Computed values

| compound | system | theory | remark | result |
|---|---|---|---|---|
| splitting by HF2⁻ dissolved in water of the Si-Si bond between adjacent SiH2 units of the ring SiH2(SiH2)3 (a cluster standing in for amorphous silicon) | with 3 extra explicit water molecules and 1 M etchant, via an associative route | r²SCAN-D4/SMD//B3LYP-D4 | this method missed its lab check; the change with temperature is unreliable | log10 k (Eyring, per bond, k in s⁻¹, 80 °C, 1 M etchant) 2.9 |
| HF-mediated W–O bond scission in the WO3 model cluster WO2(OH)-OWO2OH in water | microsolvated by 3 extra waters, 1 mol/L etchant, metal binds the entering ligand first | LC-ωPBE-D3(BJ)/SMD//B3LYP-D4 | this method missed its lab check; the change with temperature is unreliable; the metal has fewer neighbors than in many solids, so may react far more easily than its film; the metal may hold too few waters; ωB97M-V's barriers on metals are below measured ones; forms with a further bridge, which can be much lower, were left out | log10 k (Eyring, per bond, k in s⁻¹, 80 °C, 1 M etchant) 6.0 |
| aqueous cleavage of the Si-O bond of Si(OSi(OH)3)(OH)2-OSi(OH)3 (a cluster model of SiO2) by water | +3 explicit H2O, pure H2O, associative | PBE0-D3(BJ)/SMD//B3LYP-D4 | this method missed its lab check; the change with temperature is unreliable | base-10 logarithm of the per-bond Eyring rate (s⁻¹) in neat water at 80 °C -0.1; base-10 logarithm of the per-bond Eyring rate (s⁻¹) in neat water at 160 °C 0.7 |
| reaction in which H3PO4 cleaves the B–O bond of the borosilicate glass model fragment BF2-OSi(OH)3 in an aqueous medium | with 3 extra explicit water molecules and 1 M etchant, via an associative route | r²SCAN-D4/SMD//B3LYP-D4 | this method missed its lab check; the change with temperature is unreliable; rough, as its top isn't a saddle | log10 k (Eyring, per bond, k in s⁻¹, 80 °C, 1 M etchant) 2.4; log10 k (Eyring, per bond, k in s⁻¹, 160 °C, 1 M etchant) 4.5 |
| the aqueous cleavage of the Ti-O bond of Ti(OH)3-OSi(OH)3 (a cluster model of a silicate of Ti) by water | 3 further explicit waters, in pure water, hydrolysis | r²SCAN-D4/SMD//B3LYP-D4 | this method missed its lab check; the change with temperature is unreliable; the metal has fewer neighbors than in many solids, so may react far more easily than its film; the metal may hold too few waters; ωB97M-V's barriers on metals are below measured ones; forms with a further bridge, which can be much lower, were left out | base-10 logarithm of the per-bond Eyring rate (s⁻¹) in neat water at 80 °C 8.2; base-10 logarithm of the per-bond Eyring rate (s⁻¹) in neat water at 160 °C 7.3 |
| aqueous oxidation of the Si-H bond of Si(SiH3)3-H (a cluster model of silicon) by peracetic acid with HF | 3 extra waters included explicitly, relative to the preassociated etchant at 1 M, single-step oxidation path | PBE0-D3(BJ)/SMD//B3LYP-D4 | this method missed its lab check; the change with temperature is unreliable; B3LYP-D4 and ωB97M-V disagree, so the saddle may be misplaced | log10 k (Eyring, per bond, k in s⁻¹, 80 °C, 1 M preassociated etchant) -4.4 |
| aqueous cleavage of the Sn-O bond of Sn(OH)3-OGa(OH)2(H2O) (a cluster model of an oxide of In, Ga, Zn or Sn, such as IGZO or ITO) by HCl | 3 additional explicit water molecules, 1 M preassociated etchant, incoming ligand binds to the metal first | ωB97M-V/C-PCM//B3LYP-D4 | this method missed its lab check; the change with temperature is unreliable; the metal has fewer neighbors than in many solids, so may react far more easily than its film; the metal may hold too few waters; ωB97M-V's barriers on metals are below measured ones; forms with a further bridge, which can be much lower, were left out | log10 k (Eyring, per bond, k in s⁻¹, 80 °C, 1 M preassociated etchant) 4.0 |
| the aqueous cleavage of the Si-O bond of Si(OH)3-OTi(OH)3 (a cluster model of a silicate of Ti) by water (helped by H3PO4) | 3 further explicit waters, etchant at 1 mol/L, associative path | PBE0-D3(BJ)/SMD//B3LYP-D4 | this method missed its lab check; the change with temperature is unreliable; the metal has fewer neighbors than in many solids, so may react far more easily than its film; the metal may hold too few waters; forms with a further bridge, which can be much lower, were left out | log10 k (Eyring, per bond, k in s⁻¹, 80 °C, 1 M etchant) -0.8; log10 k (Eyring, per bond, k in s⁻¹, 160 °C, 1 M etchant) -0.7 |